PBEsol predicts that Mn4Fe2Pt2PdNi (I4mm, No. 107) (remark: doubtful: the cell and its end members may not have kept one structure) has a mixing enthalpy with respect to P4mm Fe6Pt2PdNi and P4mm Mn6Pt2PdNi of 9.032 meV atom⁻¹.